DFT results

Task: estimate the PBEsol result for MnCo3 [Pm-3m, cubic].
Answer: Poisson's ratio (Hill average) 0.155, longitudinal speed of sound in a polycrystal 6.592 km/s, transverse speed of sound in a polycrystal 4.211 km/s and elastic Debye temperature 636.0 K

Q: What does PET-OMAD-S (machine-learned potential) give for the (001) surface of RuSbS [P21/c] (11.5 Å film)?
A: The surface energy is 1.1 J/m².

Task: estimate the optB86b-vdW result for Nb2MoSi6 [C222, orthorhombic].
Answer: density of states within about 0.2 eV of the Fermi level 0.320 states/eV per atom

Q: What does LDA give for a (11-20)-oriented surface of LuAuGe [P63mc, hexagonal] (8.7 Å film)?
A: The work function is 4.3 eV.

Q: What does PBEsol give for a neutral Y antisite on the Al site (Y(Al)) (14-fold site) in YCu4Al8 [Immm, orthorhombic] (26-atom cell, from the pure elements)?
A: The formation energy is 0.9 eV.

Q: What does PBE give for Na6Cl5Br [P2/m, monoclinic]?
A: The lattice constant a is 5.760 Å, the lattice constant b is 5.759 Å and the lattice constant c is 9.093 Å.

Task: estimate the AM05 result for La at the Sr position (La(Sr)) in ordered SrZr0.5Ti0.5O3 [I4/m, tetragonal] (1 in 6) (remark: doubtful: it includes the strain energy of another functional's geometry).
Answer: substitution energy -0.2 eV

Task: estimate the PET-OMAD-S (machine-learned potential) result for ordered KAl0.5In0.5Te2 [I-42m, tetragonal].
Answer: volume 32 Å³ per atom